Relaxed structures from a DFT study of a Ge vacancy near the interface of HfO2/SiO2 on Si0.75Ge0.25(001) strained to Si

They can include metastable forms and reference structures, such as a clean host or a free molecule. Learned potentials proposed many of the starting structures, and made any amorphous part.

A periodic cell (Ge21H4Hf33O130Si100, charge -1, net moment 1 μB), relaxed in HSE06:
288
Lattice="10.8885 0 0 0 10.8885 0 1.0626 -0.3853 38.1647" pbc="T T T"
O 2.838 2.73 0.119
O 8.373 8.056 0.144
Si 4.06 3.805 0.271
Si 2.061 7.046 0.344
Si 9.512 9.213 0.26
Si 1.619 1.683 0.387
Si 4.175 9.346 0.406
Si 7.245 6.934 0.454
Si 7.522 1.706 0.583
Si 9.185 3.431 0.627
Ge 2.853 0.002 1.599
Si 5.69 2.713 1.646
Si 0.289 8.108 1.554
Si 3.079 5.45 1.664
Si 8.544 10.841 1.736
Ge 8.341 5.324 1.763
Ge 5.705 8.142 1.776
Ge 0.09 2.568 1.925
Si 4.326 1.321 2.978
Ge 1.578 4.141 3.017
Si 9.815 6.76 2.997
Si 1.523 9.503 3.042
Si 4.36 6.739 3.128
Si 6.94 4.028 3.157
Ge 7.18 9.513 3.195
Si 9.8 1.066 3.377
Si 5.647 -0.005 4.413
Si 8.371 2.643 4.449
Ge 2.95 2.692 4.377
Si 0.218 5.465 4.417
Si 2.94 8.16 4.353
Si 5.664 5.421 4.523
Ge 8.68 8.141 4.672
Si 0.261 10.556 4.785
Si 1.423 6.987 5.694
Si 1.582 1.339 5.795
Si 6.967 1.353 5.777
Si 4.2 4.139 5.78
Si 9.722 4.088 5.771
Si 7.034 6.802 5.809
Si 4.266 9.538 5.774
Si 10.703 8.594 6.499
Ge 8.374 -0.038 7.129
Si 0.199 2.729 7.131
Ge 5.572 2.747 7.146
Ge 2.794 5.579 7.116
Si 5.643 8.182 7.138
Si 2.945 0.045 7.167
Si 8.393 5.479 7.157
Si 9.727 7.035 8.311
Ge 1.352 9.533 8.28
Si 9.703 1.392 8.494
Ge 6.97 4.148 8.523
Si 1.488 4.154 8.502
Si 4.257 6.852 8.502
Si 6.962 9.554 8.533
Si 4.252 1.396 8.571
Si 11.01 0.005 9.825
Si 11.022 5.6 9.774
Ge 2.823 8.232 9.807
Si 5.647 0.059 9.901
Ge 8.317 2.727 9.919
Si 2.898 2.841 9.853
Si 5.578 5.503 9.897
Si 8.341 8.203 9.853
Si 1.5 1.423 11.053
Si 9.665 4.222 11.164
Si 1.502 6.848 11.239
Si 6.947 6.87 11.21
Si 4.27 9.59 11.187
Si 4.265 4.146 11.308
Si 9.654 9.573 11.276
Si 6.964 1.365 11.36
Ge 2.904 0.153 12.445
Ge 11.006 2.731 12.436
Ge 8.284 5.52 12.626
Si 2.926 5.579 12.628
Si 11.046 8.214 12.611
Si 8.306 -0.001 12.74
Si 5.617 2.762 12.708
Ge 5.613 8.226 12.655
Ge 1.52 4.107 13.812
Si 1.596 9.627 13.808
Si 4.243 1.363 14.015
Si 9.731 1.371 13.982
Si 9.697 6.887 14.018
Si 6.946 4.135 14.096
Si 4.194 6.94 14.125
Ge 6.984 9.545 14.273
Si 0.506 0.219 15.224
Si 2.597 2.537 15.167
Si 10.865 5.238 15.159
Si 8.666 2.999 15.259
Si 3.215 8.805 15.279
Si 5.011 10.445 15.326
Si 5.806 5.784 15.392
Si 8.208 7.862 15.576
O 1.528 1.412 15.678
O 9.764 4.135 15.739
O 7.02 6.78 15.839
H 0.732 5.838 16.28
O 3.015 3.324 16.53
O 8.14 2.232 16.613
O 11.151 10.299 16.645
H 5.245 -0.02 16.738
O 5.12 5.41 16.831
O 2.435 8.698 16.761
O 8.848 8.086 17.091
Si 1.238 9.412 17.606
Si 7.845 2.733 18.116
Si 2.561 3.411 18.071
O 6.445 3.542 18.056
O 1.046 4.018 18.209
Si 5.297 4.662 18.237
O 10.021 5.952 18.16
Si 9.759 7.54 18.32
O 11.181 8.306 18.319
O 9.201 3.505 18.603
O 2.634 1.942 18.72
O 3.803 4.238 18.741
Si 10.478 4.519 18.775
O 1.923 10.302 18.78
O 7.485 1.509 19.092
O 5.921 5.575 19.429
Si 2.027 0.781 19.637
O 9.009 7.785 19.775
O 11.415 1.278 20.035
O 6.644 10.099 20.126
Si 7.513 0.572 20.391
O 10.687 4.724 20.357
O 9.097 0.262 20.631
Si 6.36 5.196 20.941
O 2.893 0.597 20.989
Si 10.37 1.038 21.214
O 7.799 4.544 21.239
Si 9.18 7.998 21.372
Hf 5.982 8.805 21.437
O 5.255 4.177 21.586
O 6.354 6.665 21.651
O 7.033 1.24 21.775
O 3.228 5.778 21.831
O 10.334 8.951 21.797
Hf 9.694 4.472 21.97
O 10.018 2.42 22.06
O 4.143 8.242 22.05
O 9.294 6.58 22.213
O 7.829 8.563 22.188
O 2.833 3.165 22.321
Si 3.868 4.386 22.348
O 1.547 7.724 22.314
O 11.039 0.29 22.49
Si 3.005 7.205 22.537
O 5.41 10.26 22.729
Hf 3.111 1.05 22.896
O 11.259 4.809 23.307
Hf 0.688 9.25 23.296
O 2.588 9.98 23.435
Hf 7.557 6.636 23.476
Hf 6.562 0.858 23.667
O 4.861 1.928 23.724
O 1.577 1.83 23.874
O 3.825 4.611 24.004
O 6.454 5.012 23.988
Hf 10.427 1.554 24.109
O 8.838 4.871 24.102
O 8.394 1.986 24.16
O 3.334 7.222 24.209
O 5.867 7.607 24.214
Hf 1.83 3.838 24.336
Hf 4.435 9.206 24.288
O 11.449 7.838 24.825
Hf 10.409 6.04 24.886
O 8.709 7.437 24.94
O 10.638 10.624 24.898
O 6.218 10.16 25.044
O 3.709 0.319 25.249
Hf 7.484 3.611 25.179
Hf 5.03 5.919 25.158
O 10.996 3.063 25.423
O 1.361 5.49 25.612
O 6.557 1.683 25.673
Hf 4.52 2.178 25.865
O 2.702 3.011 26.051
O 5.569 4.005 26.093
Hf 2.146 7.316 26.177
O 3.701 8.77 26.191
O 6.688 6.265 26.498
O 3.74 6.022 26.673
O 8.61 9.764 26.681
O 9.777 5.998 26.765
Hf 6.826 -0.245 26.907
Hf 8.296 7.574 26.945
O 1.46 0.771 27.029
O 1.277 9.118 27.044
Hf 10.528 10.428 26.957
O 7.975 3.749 27.074
Hf 3.02 10.463 27.09
O 9.93 1.454 27.214
Hf 0.934 2.708 27.329
O 4.69 0.9 27.515
O 6.501 8.83 27.726
Hf 6.505 4.914 28.068
O 1.936 6.897 28.234
O 9.968 7.925 28.19
O 7.256 1.139 28.335
O 10.38 3.912 28.366
O 2.239 3.779 28.487
Hf 8.869 2.494 28.552
O 4.907 3.682 28.643
Hf 3.374 5.464 28.666
O 8.02 6.168 28.714
Hf 9.953 5.854 28.918
O 5.212 6.4 29.011
O 10.621 10.321 29.034
O 2.772 9.711 29.053
Hf 0.825 8.502 29.152
Hf 5.594 1.875 29.373
O 0.917 1.866 29.531
O 7.298 3.459 29.58
Hf 5.77 8.337 29.563
O 5.407 10.489 29.821
O 3.727 1.505 30.062
O 11.063 6.922 30.277
O 9.262 1.853 30.431
Hf 2.354 2.966 30.378
O 2.892 5.093 30.546
O 7.378 8.214 30.548
Hf 3.613 10.365 30.703
Hf 10.892 0.474 30.754
O 9.55 4.623 30.945
O 4.423 8.484 31.068
O 0.891 9.344 31.056
O 5.86 2.472 31.416
Hf 7.931 3.225 31.579
O 1.942 0.832 31.772
O 1.072 3.669 31.849
Si 7.722 8.396 32.115
O 3.526 3.377 32.232
Si 10.59 4.475 32.164
O 7.073 4.904 32.257
Hf 11.169 7.853 32.334
O 9.888 0.088 32.447
O 2.411 7.197 32.43
O 9.181 7.831 32.357
O 7.48 9.939 32.501
Hf 2.529 5.172 32.645
Si 4.836 2.574 32.69
O 7.829 1.691 32.807
O 11.254 5.798 32.791
O 6.522 7.574 32.93
O 3.202 9.82 32.866
O 4.246 1.09 33.024
Si 8.425 0.234 33.112
O 4.746 5.941 33.122
Hf 4.065 7.939 33.143
Si 2.735 0.455 33.166
O 9.79 3.574 33.281
Si 6.395 5.925 33.275
O 5.442 3.259 34.035
O 11.179 8.697 34.119
O 1.922 0.762 34.484
O 2.47 5.194 34.596
O 8.289 0.04 34.729
O 7.209 5.817 34.677
Si 10.005 3.404 34.947
O 3.428 7.608 34.987
O 11.537 2.862 35.268
O 9.273 7.426 35.419
O 3.509 2.473 35.507
O 8.826 2.453 35.46
O 9.635 4.871 35.496
Si 1.972 1.916 35.64
Si 5.134 2.735 35.572
Si 2.462 6.441 35.627
Si 10.761 8.11 35.562
O 6.233 1.52 35.696
Si 8.493 6.03 35.669
Si 7.844 1.192 35.774
O 11.837 6.95 35.875
O 5.455 3.722 36.821
O 10.829 9.165 36.816
O 1.88 1.217 37.089
O 2.879 5.89 37.088
O 7.851 5.978 37.149
O 8.17 0.714 37.266
H 5.895 9.543 37.369
H 10.786 3.399 37.46
O 4.166 7.835 38.057

A periodic cell (Ge21H4Hf33O130Si100, charge -1, net moment 1 μB), relaxed in HSE06:
288
Lattice="10.8885 0 0 0 10.8885 0 1.0626 -0.3853 38.1647" pbc="T T T"
O 2.834 2.794 0.091
O 8.307 8.115 0.15
Si 9.47 9.249 0.236
Si 4.056 3.864 0.259
Si 2.023 7.07 0.321
Si 4.122 9.379 0.319
Si 1.609 1.76 0.363
Si 7.19 6.973 0.437
Si 7.492 1.771 0.536
Si 9.143 3.511 0.539
Ge 2.868 0.071 1.535
Si 0.255 8.132 1.51
Si 5.676 2.763 1.647
Si 8.508 0.025 1.678
Ge 8.282 5.348 1.73
Si 3.075 5.504 1.671
Ge 5.605 8.172 1.719
Ge 0.076 2.729 1.838
Si 9.793 6.746 2.922
Si 1.55 9.548 2.936
Si 4.308 1.371 2.981
Ge 1.57 4.221 3.053
Ge 7.054 9.601 3.057
Si 9.759 1.246 3.236
Si 6.907 4.074 3.176
Si 4.316 6.791 3.171
Si 5.616 0.027 4.429
Ge 2.932 2.724 4.406
Ge 8.492 8.13 4.389
Si 2.859 8.214 4.383
Si 8.354 2.701 4.47
Si 0.188 5.555 4.453
Si 0.283 10.771 4.495
Si 5.653 5.47 4.562
Si 1.588 1.321 5.831
Si 7.047 1.289 5.791
Si 9.739 4.123 5.8
Si 4.186 4.172 5.82
Si 7.077 6.827 5.848
Si 1.205 7.216 5.762
Si 10.169 9.111 5.827
Si 4.244 9.542 5.796
Ge 2.707 5.673 7.131
Ge 8.557 10.681 7.111
Si 0.207 2.723 7.153
Ge 5.604 2.706 7.162
Si 8.514 5.571 7.223
Si 5.654 8.189 7.159
Si 2.836 10.797 7.234
Ge 1.231 9.235 8.392
Si 9.757 1.325 8.512
Si 1.516 4.136 8.53
Ge 7.03 4.155 8.508
Si 4.268 6.843 8.527
Si 9.927 7.018 8.542
Si 7.037 9.51 8.548
Si 4.238 1.317 8.554
Si 11.052 -0.067 9.869
Si 5.691 0.023 9.894
Ge 8.351 2.683 9.908
Si 2.939 2.796 9.857
Si 5.609 5.468 9.9
Si 11.079 5.489 9.926
Ge 2.89 8.208 9.91
Si 8.391 8.166 9.926
Si 1.548 1.368 11.07
Si 9.695 4.117 11.234
Si 6.978 6.82 11.241
Si 4.352 9.556 11.237
Si 4.301 4.105 11.321
Si 1.572 6.794 11.319
Si 9.681 9.553 11.342
Si 6.992 1.335 11.366
Ge 2.961 0.114 12.472
Ge 11.048 2.641 12.484
Si 5.651 2.725 12.727
Si 2.98 5.521 12.686
Ge 8.318 5.464 12.652
Ge 5.668 8.181 12.701
Si 11.088 8.175 12.651
Si 8.324 -0.026 12.781
Ge 1.552 4.05 13.842
Si 1.641 9.592 13.837
Si 4.283 1.328 14.05
Si 9.763 1.319 14.033
Si 9.73 6.842 14.041
Si 6.975 4.096 14.123
Si 4.239 6.903 14.163
Ge 7.02 9.507 14.314
Si 2.63 2.491 15.2
Si 10.9 5.196 15.183
Si 0.544 0.174 15.259
Si 8.699 2.966 15.284
Si 3.252 8.766 15.313
Si 5.846 5.751 15.42
Si 5.045 10.406 15.362
Si 8.245 7.822 15.598
O 1.567 1.364 15.722
O 9.797 4.098 15.772
O 7.067 6.733 15.881
H 0.773 5.796 16.3
O 8.159 2.205 16.636
O 3.048 3.29 16.558
O 11.185 10.247 16.675
H 5.279 -0.063 16.776
O 2.475 8.657 16.797
O 5.137 5.381 16.85
O 8.892 8.065 17.106
Si 1.274 9.369 17.638
Si 7.863 2.711 18.135
Si 2.585 3.38 18.094
O 6.466 3.524 18.082
O 1.067 3.983 18.23
O 10.043 5.919 18.169
Si 5.312 4.638 18.256
Si 9.791 7.509 18.337
O 11.219 8.263 18.355
O 9.22 3.476 18.63
O 2.66 1.912 18.743
O 3.821 4.213 18.767
Si 10.499 4.49 18.788
O 1.951 10.268 18.811
O 7.494 1.484 19.103
O 5.933 5.563 19.442
Si 2.046 0.753 19.657
O 9.027 7.755 19.784
O 11.43 1.253 20.041
O 6.656 10.078 20.133
Si 7.525 0.549 20.4
O 10.706 4.708 20.37
O 9.11 0.243 20.638
O 2.904 0.577 21.014
Si 6.365 5.182 20.953
Si 10.382 1.022 21.217
O 7.806 4.534 21.254
Si 9.19 7.982 21.379
Hf 5.988 8.79 21.443
O 5.26 4.162 21.596
O 6.355 6.652 21.661
O 7.045 1.221 21.783
O 3.233 5.765 21.835
O 10.339 8.943 21.8
Hf 9.702 4.459 21.975
O 10.025 2.406 22.062
O 4.145 8.232 22.053
O 9.307 6.568 22.227
O 7.836 8.545 22.191
O 2.834 3.154 22.33
O 1.549 7.712 22.318
Si 3.871 4.373 22.354
O 11.049 0.28 22.497
Si 3.007 7.194 22.538
O 5.417 10.249 22.733
Hf 3.114 1.04 22.916
O 11.262 4.802 23.312
Hf 0.692 9.24 23.298
O 2.591 9.965 23.445
Hf 7.563 6.626 23.477
Hf 6.566 0.85 23.671
O 4.87 1.926 23.726
O 1.577 1.824 23.886
O 3.828 4.601 24.01
O 6.456 5.004 23.992
Hf 10.428 1.547 24.11
O 8.84 4.864 24.11
O 8.395 1.981 24.163
O 3.338 7.212 24.21
O 5.87 7.601 24.213
Hf 1.831 3.833 24.339
Hf 4.439 9.194 24.285
O 11.45 7.831 24.828
Hf 10.41 6.034 24.887
O 8.71 7.435 24.941
O 10.632 10.617 24.899
O 6.212 10.157 25.051
O 3.704 0.327 25.241
Hf 7.487 3.606 25.179
Hf 5.03 5.915 25.156
O 10.994 3.061 25.424
O 1.361 5.486 25.616
O 6.559 1.679 25.679
Hf 4.522 2.182 25.863
O 2.702 3.008 26.056
O 5.571 4.005 26.098
Hf 2.146 7.315 26.176
O 3.698 8.772 26.188
O 6.685 6.268 26.497
O 3.741 6.022 26.673
O 8.602 9.765 26.682
O 9.776 5.999 26.766
Hf 6.82 -0.242 26.911
Hf 8.292 7.577 26.942
O 1.452 0.771 27.026
O 1.274 9.12 27.04
Hf 10.521 10.427 26.956
O 7.974 3.752 27.074
Hf 3.014 10.467 27.079
O 9.923 1.454 27.212
Hf 0.93 2.708 27.327
O 4.684 0.902 27.512
O 6.492 8.832 27.725
Hf 6.502 4.917 28.065
O 1.934 6.9 28.231
O 9.967 7.932 28.183
O 7.251 1.142 28.34
O 10.377 3.914 28.363
Hf 8.865 2.497 28.547
O 2.233 3.783 28.486
O 4.901 3.687 28.642
Hf 3.372 5.466 28.662
O 8.018 6.173 28.709
Hf 9.95 5.858 28.913
O 5.208 6.402 29.01
O 2.767 9.716 29.044
O 10.615 10.326 29.034
Hf 0.824 8.508 29.145
Hf 5.587 1.881 29.371
O 0.912 1.868 29.526
O 7.292 3.465 29.575
Hf 5.757 8.341 29.557
O 5.397 10.495 29.82
O 3.719 1.512 30.06
O 11.058 6.933 30.273
O 9.259 1.866 30.431
Hf 2.345 2.972 30.374
O 2.882 5.103 30.541
O 7.368 8.217 30.537
Hf 3.601 10.372 30.696
Hf 10.885 0.482 30.751
O 9.54 4.643 30.923
O 4.408 8.49 31.062
O 0.893 9.355 31.051
O 5.847 2.493 31.41
Hf 7.922 3.239 31.57
O 1.937 0.845 31.769
O 1.057 3.682 31.837
Si 10.576 4.491 32.144
Si 7.709 8.406 32.103
O 3.508 3.387 32.227
O 7.062 4.922 32.241
Hf 11.158 7.864 32.321
O 9.874 0.094 32.442
O 2.395 7.212 32.424
O 9.168 7.844 32.351
O 7.464 9.949 32.483
Hf 2.514 5.186 32.633
Si 4.825 2.596 32.684
O 7.812 1.701 32.792
O 11.238 5.81 32.781
O 6.505 7.587 32.918
O 3.202 9.839 32.865
O 4.244 1.113 33.03
Si 8.407 0.244 33.097
O 4.728 5.953 33.106
Hf 4.051 7.953 33.136
Si 2.735 0.474 33.162
O 9.763 3.59 33.252
Si 6.376 5.937 33.258
O 5.428 3.302 34.02
O 11.174 8.708 34.107
O 1.918 0.785 34.478
O 2.446 5.206 34.586
O 8.256 0.056 34.714
O 7.185 5.834 34.663
Si 9.979 3.424 34.918
O 3.415 7.613 34.981
O 11.512 2.884 35.234
O 8.798 2.474 35.429
O 9.258 7.443 35.403
O 3.488 2.526 35.49
O 9.611 4.891 35.464
Si 10.747 8.124 35.546
Si 1.956 1.955 35.616
Si 5.114 2.781 35.556
Si 8.471 6.051 35.647
Si 2.446 6.449 35.62
Si 7.805 1.221 35.741
O 6.196 1.552 35.666
O 11.825 6.97 35.88
O 5.454 3.766 36.805
O 10.795 9.186 36.795
O 1.863 1.269 37.071
O 2.864 5.883 37.078
O 7.831 6.004 37.129
O 8.113 0.757 37.24
H 5.862 9.523 37.27
H 10.699 3.527 37.371
O 4.069 7.898 38.005

A periodic cell (Ge21H4Hf33O130Si100, charge -2), relaxed in HSE06:
288
Lattice="10.8885 0 0 0 10.8885 0 1.0626 -0.3853 38.1647" pbc="T T T"
O 2.849 2.737 0.086
O 8.377 8.041 0.123
Si 4.07 3.81 0.278
Si 2.065 7.045 0.347
Si 9.51 9.204 0.267
Si 1.638 1.686 0.387
Si 4.188 9.333 0.384
Si 7.246 6.923 0.462
Si 7.521 1.703 0.585
Si 9.185 3.424 0.607
Si 0.298 8.101 1.546
Ge 2.889 0.004 1.58
Si 5.697 2.713 1.659
Si 3.086 5.452 1.672
Si 8.539 10.838 1.732
Ge 8.342 5.303 1.757
Ge 5.701 8.136 1.773
Ge 0.1 2.584 1.906
Si 4.345 1.315 2.997
Ge 1.587 4.142 3.032
Si 9.821 6.735 2.974
Si 1.554 9.508 3.01
Si 4.363 6.737 3.146
Si 6.951 4.017 3.179
Ge 7.173 9.508 3.186
Si 9.81 1.081 3.351
Si 5.674 -0.008 4.44
Ge 2.953 2.683 4.39
Si 0.227 5.477 4.428
Si 2.928 8.156 4.364
Si 8.379 2.621 4.473
Si 5.677 5.424 4.54
Ge 8.695 8.132 4.61
Si 0.267 10.551 4.714
Si 1.34 7.071 5.713
Si 1.57 1.321 5.793
Si 7.061 1.263 5.839
Si 4.21 4.131 5.794
Si 9.726 4.091 5.779
Si 7.057 6.816 5.814
Si 4.265 9.536 5.781
Si 10.531 8.755 6.425
Ge 5.606 2.707 7.135
Si 11.074 2.712 7.143
Ge 2.763 5.606 7.096
Ge 8.563 10.662 7.113
Si 2.929 0.034 7.181
Si 8.406 5.492 7.177
Si 5.66 8.198 7.15
Si 9.736 7.067 8.322
Ge 1.296 9.523 8.264
Si 9.667 1.378 8.503
Si 1.475 4.165 8.494
Ge 6.96 4.153 8.515
Si 4.244 6.863 8.489
Si 6.98 9.586 8.541
Si 4.245 1.399 8.566
Si 11.006 0.021 9.835
Si 2.889 2.85 9.845
Si 11.003 5.605 9.776
Ge 2.802 8.246 9.791
Si 5.638 0.063 9.902
Ge 8.308 2.737 9.918
Si 5.563 5.509 9.889
Si 8.322 8.198 9.866
Si 1.496 1.432 11.059
Si 9.657 4.224 11.167
Si 1.494 6.853 11.234
Si 6.93 6.871 11.216
Si 4.256 9.594 11.182
Si 4.255 4.152 11.305
Si 9.645 9.578 11.277
Si 6.952 1.375 11.36
Ge 2.897 0.157 12.448
Ge 10.998 2.735 12.44
Ge 8.275 5.524 12.626
Si 2.915 5.585 12.628
Si 11.039 8.22 12.611
Si 8.297 0.005 12.74
Si 5.606 2.768 12.71
Ge 5.596 8.228 12.654
Ge 1.511 4.113 13.817
Si 1.588 9.633 13.815
Si 4.236 1.366 14.02
Si 9.724 1.375 13.986
Si 9.687 6.892 14.019
Si 6.938 4.139 14.096
Si 4.184 6.942 14.129
Ge 6.973 9.549 14.27
Si 0.5 0.228 15.229
Si 2.59 2.539 15.166
Si 10.853 5.244 15.161
Si 8.661 3.008 15.257
Si 3.208 8.808 15.28
Si 5.003 10.447 15.331
Si 5.804 5.79 15.389
Si 8.196 7.868 15.572
O 1.521 1.419 15.7
O 9.756 4.14 15.759
O 7.012 6.785 15.861
H 0.714 5.844 16.289
O 3.018 3.325 16.536
O 8.129 2.244 16.619
H 5.234 -0.025 16.748
O 11.144 10.309 16.659
O 5.122 5.405 16.836
O 2.43 8.7 16.773
O 8.839 8.09 17.098
Si 1.231 9.416 17.606
Si 7.844 2.737 18.119
Si 2.561 3.414 18.069
O 6.44 3.541 18.098
O 1.044 4.018 18.219
Si 5.29 4.665 18.24
O 10.015 5.957 18.178
Si 9.753 7.547 18.317
O 11.174 8.313 18.332
O 9.198 3.507 18.621
O 2.634 1.949 18.732
O 3.798 4.243 18.752
Si 10.476 4.521 18.773
O 1.916 10.301 18.793
O 7.497 1.505 19.096
O 5.91 5.587 19.436
Si 2.024 0.783 19.635
O 9.004 7.79 19.782
O 11.413 1.283 20.041
O 6.646 10.1 20.133
Si 7.515 0.573 20.393
O 10.688 4.723 20.361
O 9.096 0.258 20.649
Si 6.355 5.197 20.94
O 2.888 0.6 20.993
Si 10.372 1.039 21.218
O 7.796 4.549 21.247
Si 9.177 7.998 21.375
Hf 5.983 8.802 21.433
O 5.254 4.176 21.591
O 6.349 6.664 21.659
O 7.029 1.243 21.777
O 3.226 5.779 21.834
O 10.327 8.952 21.813
Hf 9.694 4.473 21.966
O 10.017 2.42 22.069
O 4.143 8.243 22.058
O 9.295 6.58 22.22
O 7.824 8.559 22.195
O 2.829 3.167 22.325
Si 3.865 4.387 22.349
O 1.546 7.727 22.318
O 11.045 0.292 22.494
Si 3.003 7.206 22.54
O 5.414 10.256 22.73
Hf 3.107 1.05 22.893
O 11.257 4.809 23.31
Hf 0.688 9.252 23.301
O 2.59 9.981 23.44
Hf 7.556 6.632 23.476
Hf 6.561 0.857 23.666
O 4.859 1.925 23.725
O 1.577 1.831 23.88
O 3.823 4.612 24.006
O 6.453 5.008 23.99
Hf 10.426 1.555 24.111
O 8.836 4.871 24.11
O 8.393 1.983 24.164
O 3.333 7.222 24.212
O 5.866 7.604 24.221
Hf 1.829 3.838 24.337
Hf 4.437 9.204 24.288
O 11.448 7.838 24.829
Hf 10.407 6.04 24.886
O 8.708 7.437 24.942
O 10.637 10.624 24.9
O 6.22 10.159 25.045
Hf 7.484 3.61 25.18
Hf 5.03 5.916 25.16
O 3.711 0.316 25.254
O 10.997 3.063 25.426
O 1.36 5.49 25.614
O 6.555 1.681 25.674
Hf 4.519 2.175 25.865
O 2.703 3.01 26.052
O 5.569 4.003 26.095
Hf 2.147 7.316 26.179
O 3.703 8.768 26.193
O 6.689 6.263 26.5
O 3.739 6.02 26.673
O 8.609 9.764 26.684
O 9.778 5.999 26.767
Hf 6.825 -0.245 26.908
Hf 8.297 7.573 26.947
O 1.462 0.768 27.028
O 1.279 9.117 27.046
Hf 10.529 10.426 26.96
O 7.976 3.748 27.074
Hf 3.021 10.46 27.093
O 9.932 1.452 27.215
Hf 0.937 2.705 27.332
O 4.693 0.898 27.516
O 6.498 8.831 27.725
Hf 6.508 4.912 28.07
O 1.943 6.899 28.235
O 9.968 7.926 28.191
O 7.259 1.14 28.335
O 10.382 3.912 28.364
O 2.241 3.779 28.486
Hf 8.872 2.493 28.554
O 4.91 3.682 28.644
Hf 3.377 5.463 28.668
O 8.021 6.169 28.714
Hf 9.954 5.852 28.922
O 5.215 6.399 29.009
O 10.623 10.321 29.035
O 2.773 9.714 29.057
Hf 0.826 8.5 29.155
Hf 5.598 1.876 29.377
O 0.92 1.865 29.526
O 7.303 3.461 29.579
Hf 5.769 8.336 29.563
O 5.414 10.492 29.823
O 3.728 1.506 30.056
O 11.069 6.918 30.272
O 9.268 1.855 30.429
Hf 2.356 2.966 30.378
O 2.895 5.091 30.543
O 7.378 8.208 30.544
Hf 3.62 10.368 30.707
Hf 10.896 0.473 30.758
O 9.554 4.628 30.935
O 4.424 8.485 31.063
O 0.886 9.342 31.057
O 5.859 2.479 31.412
Hf 7.935 3.227 31.584
O 1.945 0.83 31.766
O 1.07 3.668 31.843
Si 7.724 8.391 32.112
O 3.524 3.374 32.229
Si 10.589 4.474 32.159
O 7.073 4.908 32.249
O 9.183 7.825 32.346
Hf 11.172 7.852 32.345
O 9.887 0.089 32.444
O 2.412 7.196 32.426
O 7.484 9.935 32.49
Hf 2.53 5.17 32.65
Si 4.838 2.575 32.691
O 7.824 1.683 32.792
O 11.255 5.796 32.787
O 6.522 7.572 32.926
O 3.203 9.819 32.86
O 4.251 1.085 33.005
Si 8.422 0.23 33.111
O 4.746 5.94 33.114
Hf 4.064 7.937 33.15
Si 2.738 0.455 33.164
O 9.78 3.571 33.265
Si 6.395 5.922 33.275
O 5.445 3.262 34.029
O 11.174 8.698 34.118
O 1.925 0.761 34.478
O 2.473 5.194 34.592
O 8.281 0.036 34.722
O 7.207 5.813 34.673
Si 10.002 3.399 34.942
O 3.426 7.603 34.98
O 11.537 2.858 35.242
O 8.819 2.446 35.435
O 9.271 7.42 35.401
O 3.509 2.481 35.481
O 9.633 4.868 35.477
Si 1.975 1.918 35.639
Si 5.135 2.74 35.575
Si 2.462 6.436 35.635
Si 10.756 8.108 35.567
O 6.226 1.516 35.675
Si 8.491 6.027 35.672
Si 7.836 1.188 35.773
O 11.835 6.944 35.856
O 5.467 3.726 36.815
O 10.825 9.16 36.812
O 1.89 1.219 37.08
O 2.882 5.881 37.084
O 7.852 5.971 37.146
O 8.16 0.716 37.259
H 5.915 9.501 37.334
H 10.753 3.394 37.425
O 4.163 7.833 38.032
